compound; space group; method; result
KCuPuSe3; Cmcm; r2SCAN+rVV10; "⟨V_Bader⟩(K) 21.0 Å3; ⟨V_Bader⟩(Cu) 14.5 Å3; ⟨V_Bader⟩(Pu) 19.6 Å3; ⟨V_Bader⟩(Se) 33.3 Å3"
MgRhGa2; P21/c; DFT-r2SCAN; "⟨V_Bader⟩(Mg) 6.2 Å3; ⟨V_Bader⟩(Rh) 23.8 Å3; ⟨V_Bader⟩(Ga) 17.5 Å3"
LaPtBN; P4/nmm; DFT-r2SCAN; "⟨V_Bader⟩(La) 19.3 Å3; ⟨V_Bader⟩(Pt) 18.2 Å3; ⟨V_Bader⟩(B) 5.3 Å3; ⟨V_Bader⟩(N) 15.2 Å3"
Tl4Mg3MnF12; Im-3m; r2SCAN+U; "⟨V_Bader⟩(Tl) 23.9 Å3; ⟨V_Bader⟩(Mg) 4.7 Å3; ⟨V_Bader⟩(Mn) 9.6 Å3; ⟨V_Bader⟩(F) 13.4 Å3"
La3SnN2; Pmmn; r2SCAN+rVV10; "⟨V_Bader⟩(La) 23.0 Å3; ⟨V_Bader⟩(Sn) 46.0 Å3; ⟨V_Bader⟩(N) 17.1 Å3"
MgNiAl; Pnma; DFT-r2SCAN; "⟨V_Bader⟩(Mg) 6.0 Å3; ⟨V_Bader⟩(Ni) 28.3 Å3; ⟨V_Bader⟩(Al) 10.8 Å3"
HfZrRh; Cmcm; DFT-r2SCAN; "⟨V_Bader⟩(Hf) 17.3 Å3; ⟨V_Bader⟩(Zr) 16.0 Å3; ⟨V_Bader⟩(Rh) 22.5 Å3"
Sr3Ag2Au3; Cmcm; DFT-r2SCAN; "⟨V_Bader⟩(Sr) 20.4 Å3; ⟨V_Bader⟩(Ag) 25.6 Å3; ⟨V_Bader⟩(Au) 32.7 Å3"
HfVO4; C2/m; r2SCAN+U; "⟨V_Bader⟩(Hf) 10.4 Å3; ⟨V_Bader⟩(V) 7.3 Å3; ⟨V_Bader⟩(O) 14.7 Å3"
SrAu2Sn2; P4/nmm; DFT-r2SCAN; "⟨V_Bader⟩(Sr) 20.5 Å3; ⟨V_Bader⟩(Au) 28.3 Å3; ⟨V_Bader⟩(Sn) 24.5 Å3"
ReSe2Cl12; Fdd2; r2SCAN+rVV10; "⟨V_Bader⟩(Re) 13.3 Å3; ⟨V_Bader⟩(Se) 14.4 Å3; ⟨V_Bader⟩(Cl) 28.1 Å3"
La3SnSb; Cmmm; r2SCAN+rVV10; "⟨V_Bader⟩(La) 28.6 Å3; ⟨V_Bader⟩(Sn) 39.8 Å3; ⟨V_Bader⟩(Sb) 40.0 Å3"